DFT results

HSE06 ΔSCF on r2SCAN geometries run on amorphous InGaZnO4 quenched at 270 K/ps, pristine structure from quench run 7 (remark: such values missed their lab check; a learned potential made the glass) finished: change in the mean binding-energy difference O 1s less In 3d (relative to crystalline In2O3) = -0.01 eV, change in the mean binding-energy difference O 1s less Ga 2p (relative to crystalline β-Ga2O3) = -0.27 eV, change in the mean binding-energy difference O 1s less Zn 2p (relative to crystalline ZnO) = -0.32 eV